Relaxed structures from a DFT study of interstitial C near the interface of Al2O3 on 4H-SiC(0001)

They can include metastable forms and reference structures, such as a clean host or a free molecule. Learned potentials proposed many of the starting structures, and made any amorphous part.

A periodic cell (Al50C76H4O81Si75, charge -1, net moment 1 μB), relaxed in r2SCAN:
286
Lattice="11.0974 0 0 -0.4268 11.0892 0 0.2194 0.2714 24.2736" pbc="T T T"
C 8.219 0.737 0.128
C 2.319 2.279 0.177
C 10.361 3.058 0.201
C 7.34 3.694 0.241
C 4.33 4.438 0.189
C 6.518 6.627 0.238
C 0.467 8.158 0.211
C 5.221 1.453 0.278
C 3.467 7.444 0.338
C 8.702 8.875 0.257
C 5.617 9.562 0.267
C 2.646 10.276 0.273
C 1.325 5.201 0.408
C 9.486 5.935 0.439
C 0.106 0.057 0.526
Si 6.517 0.21 0.813
Si 3.504 0.922 0.818
Si 0.539 1.819 0.771
Si 8.644 2.475 0.785
Si 5.623 3.216 0.829
Si 4.775 6.157 0.804
Si 6.926 8.359 0.832
Si 2.68 3.986 0.943
Si 7.754 5.406 0.909
Si 1.733 6.971 0.904
Si 0.948 9.845 0.896
Si 9.047 10.638 0.861
Si 9.948 7.661 0.98
Si 3.934 9.142 0.99
Si 10.739 4.702 1.072
C 6.49 0.26 2.737
C 3.49 1.005 2.742
C 0.537 1.783 2.735
C 8.627 2.482 2.725
C 5.62 3.225 2.746
C 4.765 6.188 2.741
C 2.64 3.977 2.813
C 7.751 5.433 2.802
C 1.77 6.932 2.811
C 9.899 7.67 2.848
C 6.932 8.394 2.753
C 0.933 9.87 2.811
C 9.033 10.622 2.776
C 10.736 4.707 2.9
C 3.928 9.144 2.852
Si 1.786 0.52 3.383
Si 9.907 1.268 3.37
Si 6.912 1.99 3.361
Si 3.923 2.727 3.393
Si 0.939 3.474 3.445
Si 9.015 4.197 3.435
Si 6.035 4.952 3.395
Si 3.067 5.712 3.412
Si 8.184 7.166 3.424
Si 5.213 7.905 3.402
Si 2.21 8.654 3.446
Si 10.32 9.404 3.428
Si 7.331 10.126 3.394
Si 4.352 10.878 3.403
Si 0.078 6.447 3.473
C 1.773 0.532 5.296
C 9.888 1.277 5.289
C 6.895 2.005 5.28
C 3.91 2.745 5.3
C 0.925 3.486 5.333
C 9.017 4.22 5.328
C 6.032 4.967 5.301
C 3.056 5.711 5.317
C 8.171 7.183 5.324
C 5.195 7.918 5.311
C 2.201 8.66 5.34
C 10.306 9.411 5.323
C 7.317 10.137 5.301
C 4.334 10.888 5.306
C 0.067 6.449 5.354
Si 6.465 0.283 5.919
Si 3.476 1.026 5.922
Si 0.494 1.759 5.929
Si 8.592 2.497 5.926
Si 5.617 3.242 5.915
Si 2.632 3.983 5.933
Si 10.73 4.718 5.947
Si 7.737 5.46 5.936
Si 4.761 6.202 5.94
Si 9.877 7.687 5.946
Si 6.891 8.418 5.943
Si 3.912 9.159 5.937
Si 0.918 9.899 5.936
Si 9.024 10.643 5.923
Si 1.776 6.939 5.959
C 6.448 0.29 7.814
C 3.464 1.036 7.815
C 0.482 1.767 7.823
C 8.574 2.509 7.825
C 5.608 3.259 7.813
C 2.618 3.993 7.829
C 10.719 4.727 7.836
C 7.736 5.476 7.826
C 4.75 6.215 7.837
C 9.869 7.699 7.828
C 6.876 8.43 7.839
C 3.897 9.17 7.841
C 0.911 9.9 7.83
C 9.011 10.653 7.817
C 1.765 6.942 7.851
Si 8.143 0.782 8.447
Si 5.174 1.534 8.431
Si 2.189 2.269 8.448
Si 10.285 2.996 8.442
Si 10.724 11.128 8.447
Si 7.306 3.767 8.465
Si 4.325 4.488 8.452
Si 1.329 5.217 8.468
Si 9.44 5.98 8.46
Si 6.46 6.702 8.475
Si 3.47 7.448 8.477
Si 0.477 8.174 8.468
Si 8.582 8.929 8.46
Si 5.599 9.663 8.484
Si 2.611 10.407 8.463
C 8.114 0.785 10.346
C 5.16 1.557 10.305
C 10.262 2.994 10.327
C 9.444 6.005 10.338
C 8.568 8.944 10.342
C 10.718 11.123 10.339
C 2.181 2.287 10.361
C 7.3 3.795 10.393
C 4.309 4.495 10.351
C 1.312 5.214 10.377
C 6.456 6.708 10.368
C 3.452 7.457 10.387
C 0.474 8.171 10.372
C 5.58 9.674 10.407
C 2.598 10.428 10.371
Si 0.461 1.771 10.914
Si 8.545 2.506 10.899
Si 8.99 10.662 10.936
Si 6.399 0.326 10.996
Si 3.468 1.072 10.957
Si 5.587 3.271 10.951
Si 2.602 4.011 10.955
Si 10.675 4.733 10.965
Si 7.772 5.541 11.048
Si 4.752 6.222 10.97
Si 1.743 6.928 10.982
Si 9.847 7.728 10.989
Si 6.868 8.432 11.018
Si 3.869 9.187 11
Si 0.897 9.893 10.973
H 0.472 1.743 12.395
H 4.717 6.184 12.464
O 6.186 0.475 12.64
O 3.578 1.17 12.63
O 8.421 2.437 12.56
O 5.527 3.193 12.624
O 2.704 4.042 12.634
O 10.54 4.675 12.551
O 9.732 7.91 12.646
O 6.904 8.301 12.617
O 0.876 9.714 12.63
O 9.066 10.755 12.574
O 7.992 5.688 12.691
O 1.815 6.889 12.651
O 3.737 9.322 12.653
Al 4.243 10.938 13.54
Al 3.881 2.903 13.604
Al 9.227 4.199 13.644
Al 8.093 7.469 13.603
Al 6.841 2.303 13.694
Al 2.018 8.559 13.693
Al 10.163 9.453 13.738
Al 9.541 1.11 13.757
Al 2.503 5.516 13.912
O 10.235 2.717 14.202
O 10.489 11.184 14.42
O 7.613 3.769 14.538
O 7.945 1.054 14.613
O 2.705 10.272 14.625
O 4.98 1.891 14.659
O 3.797 4.428 14.739
O 2.893 7.199 14.713
O 8.701 8.909 14.666
O 1.99 1.862 14.812
O 0.458 8.712 14.805
Al 1.119 11.212 14.829
O 1.135 4.741 14.931
Al 0.647 2.977 15.038
O 9.545 5.397 15.018
O 5.225 10.44 15.091
O 7.435 6.905 15.24
Al 7.622 5.18 15.632
Al 7.083 0.178 15.824
Al -0.047 5.738 15.828
Al 3.91 9.725 16.076
Al 8.075 8.408 16.275
Al 4.715 1.589 16.376
Al 4.294 4.549 16.427
Al 2.962 7.329 16.461
O 6.057 4.471 16.582
O 0.602 10.718 16.582
O 11.019 2.533 16.668
O 1.048 6.95 16.705
Al 0.406 8.731 16.655
O 4.597 8.147 16.832
O 6.397 1.553 16.856
O 2.358 9.01 16.866
O 7.378 10.105 16.94
O 3.584 11.217 17.026
O 9.698 8.441 17.117
O 3.961 2.95 17.242
O 3.225 5.749 17.226
O 8.379 4.81 17.285
Al 0.287 1.017 17.457
Al 7.003 3.175 17.537
O 10.914 5.082 17.477
Al 9.919 3.633 17.671
O 7.209 7.461 17.789
Al 2.055 10.642 17.801
O 8.6 2.444 17.875
O 1.881 1.25 18.129
Al 1.459 5.719 18.112
Al 8.375 6.244 18.379
Al 5.493 7.833 18.371
Al 2.813 2.647 18.525
O 1.795 4.062 18.604
O 0.527 9.002 18.599
Al 7.106 10.356 18.724
O 10.395 0.405 18.807
Al 9.893 8.655 18.958
O 5.571 9.576 19.014
O 6.287 3.405 19.213
O 9.717 6.939 19.308
Al 9.13 1.651 19.419
O 10.422 2.979 19.36
O 2.531 10.222 19.412
O 7.472 0.872 19.53
O 8.273 9.352 19.541
O 5.397 6.351 19.552
O 1.575 6.655 19.658
O 8.054 5.32 19.833
O 3.706 8.193 19.85
Al 1.896 8.507 19.771
Al 0.905 3.384 19.969
Al 4.187 10.198 19.993
Al 6.378 4.974 20.066
O 4.764 0.978 20.183
O 2.407 2.489 20.27
Al 6.184 2.022 20.375
Al 10.465 11.074 20.515
O 10.221 9.326 20.817
Al 9.375 6.177 20.938
Al 4.368 7.024 20.945
O 9.601 1 21.156
O 0.609 4.481 21.207
Al 3.567 1.84 21.387
Al 8.464 9.099 21.398
O 4.835 3.118 21.457
Al 1.452 6.087 21.461
O 3.353 5.692 21.595
O 8.204 7.34 21.629
O 1.659 8.694 21.582
C 0.916 11.325 21.677
O 7.375 2.305 21.771
O 10.883 6.876 21.769
O 5.693 7.833 21.844
O 4.294 10.101 21.767
O 2.616 0.364 21.87
O 6.468 5.11 21.879
O 7.184 10.279 21.947
O 9.232 4.678 22.067
Al 8.303 0.836 22.393
Al 0.007 8.585 22.47
Al 7.675 3.913 22.566
Al 4.027 4.276 22.582
Al 6.847 6.745 22.574
Al 5.684 9.482 22.612
O 0.301 10.675 22.563
Al 2.817 9.643 22.717
Al 10.853 4.337 22.776
O 2.866 2.817 22.98
O 9.327 9.114 23.087
O 3.565 8.059 23.2
O 1.243 5.344 23.252
H 5.459 1.738 23.453
H 9.748 6.291 23.626

A periodic cell (Al50C76H4O81Si75, charge -2), relaxed in r2SCAN:
286
Lattice="11.0974 0 0 -0.4268 11.0892 0 0.2194 0.2714 24.2736" pbc="T T T"
C 8.201 0.722 0.139
C 0.107 0.021 0.213
C 2.34 2.274 0.17
C 10.349 3.006 0.197
C 7.341 3.685 0.242
C 4.344 4.442 0.21
C 0.451 8.145 0.203
C 5.224 1.444 0.288
C 1.313 5.143 0.337
C 6.52 6.626 0.251
C 3.441 7.429 0.293
C 8.696 8.875 0.271
C 5.604 9.555 0.285
C 2.623 10.281 0.255
C 9.476 5.92 0.43
Si 0.524 1.726 0.695
Si 6.516 0.203 0.826
Si 3.503 0.919 0.814
Si 8.644 2.454 0.778
Si 5.63 3.21 0.831
Si 4.774 6.158 0.792
Si 1.711 6.933 0.85
Si 6.926 8.359 0.837
Si 0.888 9.877 0.828
Si 9.109 10.651 0.797
Si 2.679 3.969 0.931
Si 7.755 5.395 0.907
Si 10.721 4.657 1.005
Si 9.933 7.642 0.974
Si 3.91 9.132 0.964
C 6.486 0.248 2.745
C 3.489 0.99 2.738
C 0.54 1.758 2.698
C 8.623 2.467 2.723
C 5.62 3.214 2.748
C 4.758 6.187 2.732
C 9.042 10.616 2.742
C 2.639 3.964 2.803
C 7.747 5.422 2.801
C 1.758 6.906 2.772
C 9.893 7.655 2.842
C 6.929 8.387 2.755
C 3.912 9.129 2.83
C 0.919 9.861 2.771
C 10.735 4.686 2.859
Si 9.915 1.252 3.344
Si 1.776 0.504 3.359
Si 6.912 1.979 3.358
Si 3.919 2.714 3.381
Si 0.932 3.449 3.408
Si 9.018 4.182 3.416
Si 6.03 4.944 3.385
Si 3.059 5.7 3.392
Si 0.07 6.421 3.443
Si 8.18 7.155 3.416
Si 5.206 7.899 3.39
Si 2.188 8.64 3.405
Si 10.317 9.398 3.403
Si 7.345 10.122 3.375
Si 4.346 10.863 3.392
C 1.77 0.518 5.283
C 9.887 1.266 5.276
C 6.893 1.995 5.279
C 3.906 2.733 5.293
C 0.921 3.471 5.312
C 9.016 4.209 5.316
C 6.027 4.958 5.296
C 3.051 5.701 5.304
C 0.064 6.433 5.335
C 8.168 7.172 5.319
C 5.19 7.911 5.303
C 2.193 8.646 5.315
C 10.303 9.399 5.309
C 7.32 10.128 5.291
C 4.33 10.873 5.298
Si 6.464 0.271 5.908
Si 3.471 1.012 5.909
Si 0.492 1.747 5.912
Si 8.593 2.485 5.913
Si 5.614 3.232 5.907
Si 2.626 3.971 5.916
Si 10.73 4.704 5.93
Si 7.736 5.448 5.925
Si 4.755 6.193 5.928
Si 1.771 6.927 5.94
Si 9.876 7.676 5.929
Si 6.889 8.41 5.931
Si 3.903 9.146 5.922
Si 0.914 9.886 5.918
Si 9.024 10.633 5.909
C 6.445 0.279 7.808
C 3.462 1.025 7.808
C 0.48 1.757 7.813
C 8.573 2.499 7.818
C 5.606 3.25 7.808
C 2.614 3.984 7.818
C 10.718 4.717 7.826
C 7.734 5.466 7.819
C 4.747 6.206 7.83
C 1.763 6.933 7.839
C 9.868 7.688 7.818
C 6.874 8.422 7.832
C 3.892 9.16 7.833
C 0.909 9.888 7.82
C 9.011 10.643 7.809
Si 8.142 0.771 8.439
Si 5.171 1.524 8.424
Si 2.187 2.26 8.438
Si 10.284 2.986 8.432
Si 4.321 4.479 8.443
Si 10.724 11.118 8.437
Si 7.305 3.757 8.458
Si 1.327 5.209 8.458
Si 9.439 5.97 8.45
Si 6.458 6.693 8.467
Si 3.465 7.44 8.471
Si 0.475 8.164 8.459
Si 8.582 8.92 8.451
Si 5.595 9.653 8.477
Si 2.607 10.397 8.455
C 8.113 0.776 10.342
C 5.158 1.549 10.3
C 10.26 2.987 10.322
C 4.306 4.487 10.346
C 9.443 5.998 10.331
C 8.569 8.937 10.338
C 10.718 11.114 10.334
C 2.179 2.28 10.353
C 7.298 3.787 10.39
C 1.31 5.209 10.373
C 6.455 6.701 10.363
C 3.45 7.451 10.386
C 0.474 8.161 10.367
C 5.577 9.666 10.405
C 2.595 10.419 10.368
Si 0.46 1.763 10.907
Si 8.544 2.497 10.897
Si 5.585 3.263 10.947
Si 8.991 10.656 10.936
Si 6.397 0.318 10.994
Si 3.465 1.065 10.952
Si 2.597 4.004 10.952
Si 10.673 4.726 10.959
Si 7.771 5.534 11.044
Si 4.75 6.215 10.964
Si 1.743 6.921 10.985
Si 9.847 7.721 10.987
Si 6.868 8.425 11.014
Si 3.866 9.182 11.004
Si 0.895 9.881 10.971
H 0.47 1.737 12.389
O 10.541 4.673 12.546
H 4.72 6.178 12.457
O 6.184 0.468 12.639
O 3.572 1.168 12.624
O 8.422 2.423 12.558
O 5.524 3.189 12.62
O 2.69 4.037 12.631
O 9.737 7.907 12.645
O 6.91 8.299 12.613
O 0.869 9.692 12.628
O 9.075 10.754 12.575
O 7.995 5.688 12.686
O 1.822 6.886 12.659
O 3.733 9.325 12.66
Al 3.864 2.901 13.602
Al 8.101 7.472 13.604
Al 4.241 10.949 13.553
Al 6.844 2.302 13.693
Al 9.231 4.21 13.652
Al 2.02 8.572 13.713
Al 10.182 9.457 13.744
Al 9.546 1.111 13.761
Al 2.49 5.526 13.923
O 10.236 2.722 14.206
O 10.503 11.189 14.422
O 7.615 3.774 14.529
O 7.948 1.047 14.617
O 4.974 1.881 14.643
O 2.702 10.285 14.637
O 3.794 4.446 14.722
O 2.877 7.21 14.743
O 8.716 8.909 14.671
O 2 1.885 14.807
O 0.467 8.734 14.835
Al 1.121 11.236 14.874
O 1.125 4.752 14.955
O 9.544 5.411 15.022
Al 0.644 2.982 15.054
O 5.225 10.442 15.108
O 7.436 6.911 15.236
Al 7.612 5.182 15.637
Al 7.087 0.184 15.844
Al -0.058 5.747 15.859
Al 3.909 9.733 16.101
Al 8.096 8.407 16.283
Al 4.727 1.613 16.369
Al 4.293 4.58 16.41
Al 2.947 7.33 16.503
O 6.051 4.492 16.565
O 0.617 10.77 16.626
O 11.03 2.528 16.676
O 1.042 6.957 16.748
Al 0.42 8.754 16.697
O 6.408 1.584 16.843
O 4.6 8.147 16.869
O 2.36 9.03 16.893
O 7.358 10.091 16.963
O 3.587 11.246 17.025
O 9.71 8.461 17.137
O 3.952 2.978 17.188
O 3.226 5.748 17.247
O 8.352 4.777 17.288
Al 7.031 3.207 17.55
O 10.832 5.13 17.514
Al 0.29 1.051 17.555
Al 9.953 3.602 17.724
O 7.267 7.431 17.787
Al 2.072 10.698 17.833
O 8.612 2.43 17.898
O 1.889 1.299 18.21
Al 1.399 5.733 18.195
Al 8.451 6.214 18.392
Al 5.576 7.813 18.356
Al 2.814 2.749 18.48
O 1.681 4.052 18.588
O 0.518 9.027 18.641
Al 7.086 10.339 18.761
O 10.413 0.338 18.868
Al 9.889 8.676 18.986
O 5.56 9.527 19.061
O 6.288 3.433 19.212
O 10.479 2.873 19.342
O 9.752 6.954 19.348
Al 9.126 1.603 19.438
O 2.537 10.271 19.432
O 7.439 0.866 19.506
O 5.407 6.415 19.592
O 8.263 9.328 19.569
O 1.603 6.723 19.7
O 8.093 5.303 19.841
Al 1.854 8.587 19.857
Al 0.958 3.253 20.094
Al 6.399 5.006 20.078
O 3.635 8.283 20.076
Al 4.175 10.183 20.065
O 2.683 2.691 20.216
O 4.802 0.956 20.269
Al 6.188 2.05 20.398
Al 10.434 11.062 20.642
O 10.203 9.35 20.914
O 0.504 4.607 21.021
Al 9.469 6.115 20.979
Al 4.362 7.061 21.036
O 9.486 0.924 21.145
Al 3.629 1.89 21.434
Al 8.443 9.079 21.426
O 4.945 3.133 21.499
Al 1.454 6.021 21.465
O 3.383 5.674 21.609
O 8.257 7.301 21.649
O 1.512 8.986 21.629
C 1.111 0.952 21.701
O 0.728 2.231 21.757
O 7.394 2.307 21.777
O 10.947 6.903 21.797
O 2.348 0.636 21.889
O 6.51 5.134 21.89
O 5.713 7.861 21.904
O 4.242 10.175 21.859
O 7.156 10.262 21.962
O 9.307 4.581 22.068
Al 8.265 0.826 22.421
Al -0.032 8.53 22.52
Al 7.717 3.907 22.568
Al 10.975 3.961 22.633
Al 4.11 4.291 22.598
Al 6.883 6.756 22.595
Al 5.663 9.516 22.641
Al 2.759 9.661 22.736
O 3.022 2.839 23.02
O 3.463 8.016 23.137
O 9.323 9.118 23.104
O 1.258 5.163 23.177
H 5.471 1.729 23.464
H 9.757 6.216 23.616

A periodic cell (Al50C76H4O81Si75, charge -2), relaxed in r2SCAN:
286
Lattice="11.0974 0 0 -0.4268 11.0892 0 0.2194 0.2714 24.2736" pbc="T T T"
C 8.197 0.741 0.155
C 2.317 2.296 0.174
C 10.356 3.066 0.191
C 7.334 3.705 0.247
C 4.332 4.458 0.213
C 6.507 6.651 0.234
C 0.476 8.171 0.16
C 2.628 10.294 0.243
C 0.091 0.06 0.254
C 5.218 1.466 0.292
C 8.703 8.893 0.262
C 5.593 9.577 0.282
C 1.318 5.215 0.402
C 9.479 5.945 0.436
C 3.476 7.458 0.387
Si 0.511 1.752 0.696
Si 6.51 0.22 0.829
Si 3.494 0.934 0.802
Si 8.644 2.481 0.78
Si 5.621 3.228 0.839
Si 4.779 6.169 0.831
Si 6.921 8.386 0.828
Si 0.883 9.927 0.821
Si 9.116 10.675 0.81
Si 2.669 3.992 0.938
Si 7.747 5.42 0.904
Si 1.73 6.981 0.9
Si 9.945 7.675 0.965
Si 3.912 9.175 1.003
Si 10.731 4.697 1.056
C 3.485 1.017 2.737
C 0.533 1.794 2.711
C 8.624 2.493 2.726
C 6.483 0.271 2.751
C 5.618 3.237 2.756
C 2.635 3.99 2.812
C 7.745 5.446 2.801
C 4.765 6.201 2.759
C 1.765 6.947 2.806
C 9.902 7.682 2.836
C 6.928 8.409 2.753
C 0.921 9.883 2.774
C 9.033 10.634 2.756
C 10.732 4.717 2.892
C 3.916 9.166 2.864
Si 9.913 1.274 3.349
Si 1.77 0.533 3.357
Si 6.912 2 3.36
Si 3.915 2.737 3.386
Si 0.931 3.473 3.427
Si 9.013 4.206 3.426
Si 6.033 4.963 3.4
Si 3.061 5.724 3.408
Si 8.182 7.18 3.413
Si 5.207 7.924 3.401
Si 2.192 8.678 3.429
Si 10.317 9.426 3.407
Si 7.341 10.143 3.382
Si 4.344 10.896 3.406
Si 0.074 6.455 3.462
C 1.768 0.541 5.287
C 9.884 1.287 5.283
C 6.892 2.016 5.284
C 3.904 2.756 5.3
C 0.92 3.496 5.327
C 9.013 4.23 5.325
C 6.029 4.978 5.308
C 3.051 5.723 5.317
C 0.063 6.459 5.349
C 8.169 7.194 5.319
C 5.191 7.931 5.314
C 2.194 8.672 5.334
C 10.303 9.42 5.315
C 7.316 10.148 5.3
C 4.329 10.901 5.312
Si 6.463 0.293 5.916
Si 3.468 1.035 5.916
Si 0.49 1.768 5.916
Si 8.591 2.505 5.919
Si 5.613 3.251 5.913
Si 2.625 3.993 5.926
Si 10.728 4.727 5.938
Si 7.736 5.47 5.932
Si 4.756 6.214 5.937
Si 9.874 7.7 5.937
Si 6.889 8.431 5.938
Si 3.905 9.171 5.932
Si 0.913 9.91 5.926
Si 9.022 10.654 5.913
Si 1.771 6.952 5.952
C 6.445 0.298 7.816
C 3.459 1.044 7.814
C 0.478 1.775 7.817
C 8.571 2.517 7.823
C 5.604 3.267 7.814
C 2.614 4.002 7.826
C 10.716 4.737 7.832
C 7.733 5.486 7.826
C 4.746 6.224 7.838
C 1.762 6.952 7.849
C 9.865 7.707 7.826
C 6.874 8.44 7.84
C 3.893 9.179 7.842
C 0.907 9.908 7.828
C 9.009 10.661 7.816
Si 8.142 0.789 8.444
Si 5.17 1.541 8.428
Si 2.184 2.277 8.441
Si 10.283 3.004 8.434
Si 4.321 4.496 8.449
Si 10.722 11.136 8.443
Si 7.303 3.774 8.462
Si 1.325 5.227 8.463
Si 9.438 5.988 8.457
Si 6.456 6.711 8.473
Si 3.465 7.458 8.478
Si 0.473 8.183 8.465
Si 8.58 8.938 8.458
Si 5.595 9.671 8.484
Si 2.606 10.415 8.46
C 8.114 0.79 10.348
C 5.156 1.562 10.304
C 10.26 3 10.321
C 9.44 6.012 10.338
C 8.567 8.951 10.345
C 10.717 11.129 10.34
C 2.176 2.293 10.354
C 7.297 3.8 10.394
C 4.305 4.501 10.352
C 1.307 5.222 10.375
C 6.452 6.716 10.368
C 3.448 7.467 10.393
C 0.471 8.177 10.372
C 5.577 9.681 10.414
C 2.594 10.433 10.371
Si 0.458 1.778 10.911
Si 8.547 2.512 10.896
Si 5.583 3.276 10.949
Si 2.594 4.016 10.949
Si 8.991 10.668 10.941
Si 6.397 0.334 10.996
Si 3.461 1.077 10.95
Si 10.67 4.736 10.963
Si 7.766 5.548 11.047
Si 4.748 6.229 10.97
Si 1.738 6.934 10.984
Si 9.845 7.734 10.992
Si 6.867 8.438 11.023
Si 3.865 9.199 11.011
Si 0.895 9.896 10.977
H 0.466 1.753 12.394
O 10.531 4.665 12.548
H 4.717 6.189 12.463
O 6.192 0.494 12.644
O 3.564 1.18 12.621
O 8.434 2.44 12.558
O 5.525 3.19 12.623
O 2.686 4.037 12.626
O 6.908 8.306 12.621
O 0.876 9.706 12.633
O 9.079 10.758 12.581
O 7.98 5.695 12.689
O 1.81 6.891 12.655
O 9.735 7.91 12.652
O 3.733 9.344 12.667
Al 3.874 2.898 13.588
Al 9.221 4.179 13.644
Al 8.091 7.462 13.611
Al 4.241 10.98 13.57
Al 6.85 2.279 13.674
Al 2.025 8.57 13.703
Al 9.556 1.099 13.776
Al 10.167 9.45 13.752
Al 2.483 5.51 13.911
O 10.235 2.709 14.226
O 10.491 11.17 14.449
O 7.605 3.753 14.524
O 7.952 1.036 14.61
O 4.954 1.836 14.629
O 3.797 4.43 14.703
O 2.878 7.193 14.723
O 8.704 8.897 14.678
O 2.711 10.277 14.654
O 1.984 1.846 14.835
O 0.473 8.745 14.83
O 1.12 4.724 14.944
Al 1.112 11.2 14.889
O 9.518 5.4 14.998
Al 0.641 2.953 15.079
O 5.231 10.442 15.12
O 7.426 6.9 15.248
Al 7.607 5.165 15.625
Al 11.017 5.725 15.821
Al 6.677 11.261 15.844
Al 3.912 9.704 16.094
Al 8.07 8.401 16.292
Al 4.737 1.56 16.36
Al 4.302 4.551 16.384
Al 2.938 7.299 16.48
O 6.05 4.466 16.554
O 11.032 2.488 16.705
O 1.032 6.923 16.698
Al 0.415 8.716 16.686
O 0.632 10.742 16.652
O 6.419 1.566 16.836
O 4.586 8.12 16.828
O 2.356 8.996 16.897
O 7.388 10.096 16.964
O 3.964 2.944 17.141
O 9.701 8.461 17.127
O 3.606 11.2 17.065
O 3.2 5.697 17.214
O 8.33 4.77 17.286
Al 7.044 3.187 17.538
O 10.822 5.098 17.463
Al 0.329 1.023 17.574
Al 9.963 3.583 17.753
O 7.192 7.471 17.806
O 8.623 2.416 17.92
Al 2.083 10.639 17.857
Al 1.4 5.626 18.104
O 1.932 1.254 18.262
Al 2.852 2.733 18.443
Al 8.342 6.22 18.374
Al 5.434 7.814 18.4
O 1.611 3.935 18.501
O 0.539 8.936 18.626
Al 7.129 10.315 18.756
O 10.449 0.338 18.896
Al 9.901 8.645 18.967
O 5.578 9.564 19.045
O 6.293 3.362 19.205
O 9.674 6.936 19.307
O 10.455 2.906 19.412
O 7.495 0.834 19.53
Al 9.161 1.592 19.469
O 5.419 6.273 19.524
O 2.53 10.164 19.473
O 1.571 6.558 19.616
O 8.329 9.357 19.598
O 3.736 8.079 19.705
Al 1.92 8.39 19.743
O 8.047 5.277 19.822
Al 4.203 10.225 20.013
Al 1.021 3.15 20.069
Al 6.376 4.91 20.089
O 4.85 0.948 20.249
O 2.855 2.869 20.168
Al 6.264 1.995 20.388
Al 10.5 11.079 20.666
O 1.015 1.346 20.942
Al 9.32 6.126 20.921
Al 4.383 6.959 20.876
O 10.311 9.343 20.942
O 9.533 0.866 21.213
O 0.703 4.38 21.211
Al 3.692 1.927 21.373
Al 1.473 6.059 21.439
Al 8.452 9.114 21.447
C 2.077 0.766 21.521
O 5.011 3.118 21.572
O 3.392 5.679 21.604
O 8.2 7.341 21.629
O 1.692 8.316 21.58
O 10.824 6.745 21.735
O 7.443 2.286 21.768
O 5.666 7.813 21.782
O 4.134 10.046 21.765
O 6.503 5.123 21.89
O 9.239 4.633 22.046
O 7.1 10.229 21.985
O 1.345 10.727 21.968
Al 8.261 0.783 22.452
Al -0.028 8.383 22.455
Al 7.687 3.894 22.578
Al 4.086 4.29 22.602
Al 6.83 6.762 22.567
Al 5.541 9.424 22.643
Al 10.878 4.308 22.738
Al 2.681 9.515 22.735
O 2.91 2.852 22.977
O 9.338 9.101 23.095
O 1.235 5.37 23.247
O 3.688 8.104 23.255
H 5.473 1.753 23.468
H 9.726 6.261 23.621
